First-principles data

Task: estimate the r2SCAN result for Sb on the Si site at the (112)[1-10] symmetric tilt grain boundary in C11b WSi2 (substituting for Si on the boundary plane, one solute atom per 0.82 nm²) (remark: not checked against measurements; the solute relaxes over 1 Å off that site).
Answer: segregation energy from a substitutional site in bulk WSi2 (negative if bound) -1.06 eV